Calculated properties

PET-MAD-S 1.6 (machine-learned potential) predicts that CdZnS2 in P3m1 (P3m1 configuration, 38% heteroatomic pairs) has an energy measured from that of the P3m1 ordering with an unlike-pair fraction of 25% of 1.058 meV per atom.
DFT-LDA gives Pt4S3Se5 in P3m1 (P3m1 configuration, 38% heteroatomic pairs) (remark: doubtful: it includes the strain energy of another functional's geometry) an energy measured from that of the P3m1 ordering with an unlike-pair fraction of 25% of 0.083 meV per atom.
DFT (PBE) predicts that GaAlN2 in P3m1 (P3m1 configuration, 50% heteroatomic pairs) has an energy measured from that of the P3m1 ordering with an unlike-pair fraction of 25% of 1.183 meV per atom.
SevenNet-l3i5 (machine-learned potential) gives SnSiC2 in P3m1 (P3m1 configuration, 12% heteroatomic pairs) an energy measured from that of the P3m1 ordering with an unlike-pair fraction of 25% of 5.075 meV per atom.
DFT (PBEsol) gives InGaN2 in P3m1 (P3m1 configuration, 12% heteroatomic pairs) an energy measured from that of the P3m1 ordering with an unlike-pair fraction of 25% of 0.122 meV per atom.
DFT-LDA gives HfSSe in P3m1 (P3m1 order with 50% unlike pairs) (remark: doubtful: it includes the strain energy of another functional's geometry) an energy measured from that of the P3m1 ordering with an unlike-pair fraction of 25% of -2.492 meV per atom.
DFT-LDA gives HfSiC2 in P3m1 (P3m1 configuration, 12% heteroatomic pairs) (remark: doubtful: it includes the strain energy of another functional's geometry) an energy measured from that of the P3m1 ordering with an unlike-pair fraction of 25% of -32.03 meV per atom.
MACE-MPA-0+D3(BJ) (machine-learned potential) gives MgZnSe2 in P3m1 (P3m1 configuration, 38% heteroatomic pairs) an energy measured from that of the P3m1 ordering with an unlike-pair fraction of 25% of 2.109 meV per atom.